{"formula": "gaseous InCl2(OCH2CF3)", "case": "name: dichloro(2,2,2-trifluoroethoxo)indium", "xc": "binary-encounter-Bethe (BEB) theory on G0W0 levels//ωB97X-D3(BJ)", "remark": "not checked against measurements", "total electron-impact ionization cross section at 100 eV [Å²]": 18.8, "total electron-impact ionization cross section at 200 eV [Å²]": 16.0, "total electron-impact ionization cross section at 500 eV [Å²]": 10.1, "total electron-impact ionization cross section at 1000 eV [Å²]": 6.29}
{"formula": "gaseous SnCl(OEt)", "case": "name: chloro(ethoxo)tin", "xc": "binary-encounter-Bethe (BEB) theory on G0W0 levels//ωB97X-D3(BJ)", "remark": "not checked against measurements", "total electron-impact ionization cross section at 100 eV [Å²]": 14.7, "total electron-impact ionization cross section at 200 eV [Å²]": 11.5, "total electron-impact ionization cross section at 500 eV [Å²]": 6.61, "total electron-impact ionization cross section at 1000 eV [Å²]": 3.98}